Computed values

Formula	Space group	Case	Functional	Remark	Result
In3S4 (indium sulfide)	P-1, triclinic	-	r2SCAN meta-GGA	-	mean density of states in a window of roughly ±0.4 eV centred on EF 0.184 states/eV per atom
TiVMo2O6	R3	-	DFT (PBEsol)	doubtful: it relaxed to a cell whose proportions differ from the given one's by over 8%	mean density of states in a window of roughly ±0.4 eV centred on EF 0.585 states/eV per atom; spin polarization near the Fermi level -14.43 %; highest spin magnetic moment among all atomic sites 0.886 μ_B
ZrTiFe2 intermetallic	P4/mmm, tetragonal	Nb at the Ti position (NbTi), 1 in every 8 substituted	r²SCAN+SOC	-	mean density of states in a window of roughly ±0.4 eV centred on EF 0.646 states/eV per atom
Hf3Rh3Ni2B (hafnium rhodium nickel boride)	P-62m, hexagonal	neutral Hf-on-Rh antisite defect (HfRh), 27-atom simulation cell	r²SCAN+rVV10	-	mean density of states in a window of roughly ±0.4 eV centred on EF 0.398 states/eV per atom
Fe2PtPdNi4 intermetallic	P4/mmm, tetragonal	-	DFT (PBEsol)	-	mean density of states in a window of roughly ±0.4 eV centred on EF 0.909 states/eV per atom; spin polarization near the Fermi level -56.84 %; highest spin magnetic moment among all atomic sites 3.071 μ_B
NiCu3O6 (nickel copper oxide)	Cmmm, orthorhombic	Cd at the Cu position (CdCu) (site 1 of 2), 1 in every 9 substituted	MS1	-	mean density of states in a window of roughly ±0.4 eV centred on EF 0.261 states/eV per atom; spin polarization near the Fermi level -16.58 %; total spin magnetic moment of the cell 10.06 μ_B; highest spin magnetic moment among all atomic sites 1.019 μ_B
Ir2MgAl	P4/mmm	-	DFT (PBEsol)	-	mean density of states in a window of roughly ±0.4 eV centred on EF 0.400 states/eV per atom; GH 118.5 GPa; E_VRH 298.4 GPa; elastic constant C11 373.0 GPa; elastic constant C12 106.6 GPa; elastic constant C13 137.9 GPa
PdAu4In intermetallic	C2/m, monoclinic	neutral missing Pd atom (VPd), 36-atom simulation cell	HSE06 hybrid DFT	-	mean density of states in a window of roughly ±0.4 eV centred on EF 0.257 states/eV per atom
Pt5AlSi (platinum aluminum silicide)	P4/mmm, tetragonal	neutral missing Pt atom (VPt) (12-fold site), 28-atom simulation cell	DFT-LDA	-	mean density of states in a window of roughly ±0.4 eV centred on EF 0.404 states/eV per atom
W3TaS5Se3	Cm, monoclinic	neutral S-on-Se antisite defect (SSe) (site 1 of 3), 24-atom simulation cell	GFN1-xTB (tight binding)	-	mean density of states in a window of roughly ±0.4 eV centred on EF 0.369 states/eV per atom
Nb6RuAu intermetallic	Pm-3, cubic	-	r2SCAN meta-GGA	-	mean density of states in a window of roughly ±0.4 eV centred on EF 0.766 states/eV per atom
GaSn2Sb (gallium tin antimonide)	I-42d, tetragonal	Cd at the Ga position (CdGa), 1 in every 8 substituted	rev-vdW-DF2	-	mean density of states in a window of roughly ±0.4 eV centred on EF 0.161 states/eV per atom